First-principles data

## cubic Y2O3 in Ia-3, Si on Y's site next to a vacancy of O, charge +1, C1 symmetry
RPBE at r²SCAN's lattice results
average distance between the defect Si atom and 3 neighboring O atoms: 1.757 Å